Computed values

| compound | space group | case | theory | remark | result |
|---|---|---|---|---|---|
| Nb₄Rh₄Sn₃Sb | P-43m | +1% biaxial strain in (111), no Poisson relaxation | DFT (PBEsol) | - | density of electronic states g(E) within roughly 0.4 eV on either side of the Fermi level 0.883 states/eV per atom; E(ε) − E(0) 4.579 meV/atom; avg. in-plane stress (+ = tension) 3.699 GPa |
| Ti₂Hf₅C₇ | R3m | - | B3LYP | without LO-TO splitting | highest optical phonon frequency at Γ 757 cm⁻¹ |